formula  system  functional  remark  result
gas-phase reaction TaCl4(iPr-amd) → TaCl4 + iPr-amd  iPr-amd: N,N'-diisopropylacetamidinato  PBE0-D3(BJ)  not checked against measurements  DH_298 (bond dissociation enthalpy) 381.9 kJ/mol; molar reaction entropy Δ_rS_m at 298 K and 1 bar 224 J/(mol K)
the gas-phase reaction MoO(OMe)4 → MoO(OMe)3 + OMe  -  CCSD(T)//PBE0-D3(BJ)  not checked against measurements  DH_298 (bond dissociation enthalpy) 283.2 kJ/mol
gas-phase reaction As(OH)3 → As(OH)2 + OH  -  CCSD(T)//PBE0-D3(BJ)  not checked against measurements  DH_298 (bond dissociation enthalpy) 381.2 kJ/mol
gas-phase reaction ZrCl(NH2)3 → Zr(NH2)3 + Cl  -  ωB97M-V//PBE0-D3(BJ)  not checked against measurements  DH_298 (bond dissociation enthalpy) 512.2 kJ/mol; G(products) − G(reactants) at 298 K and 1 bar 473 kJ/mol; G(products) − G(reactants) at 500 K and 1 bar 447 kJ/mol; G(products) − G(reactants) at 700 K and 1 bar 421 kJ/mol
gas-phase reaction Mn(iPr-fmd)2 → Mn(iPr-fmd) + iPr-fmd  iPr-fmd: N,N'-diisopropylformamidinato  r2SCAN-D4//PBE0-D3(BJ)  not checked against measurements  DH_298 (bond dissociation enthalpy) 371.5 kJ/mol
the gas-phase reaction Co(nacnac)2 → Co(nacnac) + nacnac  nacnac: N,N'-dimethyl-2,4-pentanediiminato  ωB97M(2)//PBE0-D3(BJ)  not checked against measurements  DH_298 (bond dissociation enthalpy) 411.7 kJ/mol
gas-phase reaction BF3(AsH3) → BF3 + AsH3  -  CCSD(T)//PBE0-D3(BJ)  a ligand is only loosely held  DH_298 (bond dissociation enthalpy) 5.8 kJ/mol
gas-phase reaction MoCl3(NMe2)2 → MoCl3(NMe2) + NMe2  -  PBE0-D3(BJ)  not checked against measurements  DH_298 (bond dissociation enthalpy) 181.5 kJ/mol; molar reaction entropy Δ_rS_m at 298 K and 1 bar 192 J/(mol K)